Calculations on ordered CuInS0.5TeSe0.5 (space group P1) with PBE+U (remark: doubtful: it includes the strain energy of another functional's geometry) yield a ΔE_mix vs. C2 Cu2In2SSe3 and C2 Cu2In2STe3 of 3.258 meV/atom. With GGA-PBE, we obtain for ordered CuInS0.5Te0.5Se (space group C2) a ΔE_mix vs. C2 Cu2In2SSe3 and C2 Cu2In2STe3 of 4.364 meV/atom.